DFT results

[HSE06] Mg2Hg2S3Se (R3m), -2% biaxial strain in the (11-20) plane: calculated minimum direct band gap = 1.091 eV, strain energy = 5.454 meV per atom, average in-plane normal stress (+ tensile, − compressive) = -1.726 GPa